Calculated properties

compound & symmetry & system & theory & remark & result \\
\hline
reaction TiCpCl3* → Ti(cyclo[CCHCHCHCH])Cl3* + H* on Al-terminated γ-TiAl(110) & - & - & RPBE//rev-vdW-DF2 & this method puts whole depositions too far uphill; may include the slab's own magnetism & ΔE_r (each adsorbed species calculated separately) 0.01 eV \\
ordered Hf₀.₅Zr₀.₅O₂ & #7 & Mn-on-Hf substitution, net spin 4 μB at charge -1 and 5 μB at charge -2 & hybrid DFT (HSE06) & such energies were too low in their lab check & vertical emission energy for radiative electron capture at charge state -1 1.37 eV; Franck-Condon photoionization energy for electron release from charge -2 4.30 eV \\